Calculated properties

Q: What does RS-DDH give for monoclinic CsRbBi$_{2}$S$_{4}$ (No. 5) (+2.4% [100]/[010] shear strain)?
A: The calculated smallest direct gap is 3.312 eV.

Q: What does r2SCAN+SOC give for tetragonal SrYCd$_{4}$ (No. 119) (using the SrYGa$_{4}$ cell parameters)?
A: The density of states within about 0.2 eV of the Fermi level is 0.778 states/eV per atom.

Task: estimate the r2SCAN result for Cu3Ir4Sn2 (P-3m1) (on the lattice of Cu3Ir4Ge2) (remark: without LO-TO splitting).
Answer: highest zone-center phonon 264 cm-1

Q: What does r2SCAN give for triclinic Cs$_{2}$Sb$_{2}$SeTe$_{3}$ (No. 1)?
A: The density is 4.337 g/cm³, the mean distance to the nearest neighbour is 2.951 Å, the lattice constant a is 7.356 Å, the lattice constant b is 7.697 Å, the lattice constant c is 7.720 Å and the mean distance from the Se site to its first shell of neighbours is 2.537 Å.

Q: What does HSEsol+SOC give for Ti2TaW2N5 (P3m1)?
A: The density of states within about 0.2 eV of the Fermi level is 0.313 states/eV per atom.

Task: estimate the SevenNet-l3i5+D3(BJ) (machine-learned potential) result for rutile GeO$_{2}$ (+1.5% [001]/[110] shear strain).
Answer: energy relative to the unstrained cell 0.918 meV/atom and shear stress 2.049 GPa

Q: What does r2SCAN+SOC give for tetragonal CdIrZn$_{2}$ (No. 119)?
A: The calculated band gap is 0.00 eV.

Q: What does HSE06 give for Sr2CoO3 (Immm)?
A: The formation energy is -2.32 eV/atom.